m-ZrO2, F_O–Mg_Zr pair, q = 0, S = 1/2, 3-fold coordinated O site with a mean Zr–O distance of 2.09 Å, approximate C1 symmetry; DD-PBE0 on HSE06 geometries (remark: this charge is never the stable one); net spin on all the F atoms 0.00 electrons; net spin on all the Mg atoms 0.00 electrons; net spin on all the O atoms 1.03 electrons; net spin on all the Zr atoms -0.03 electrons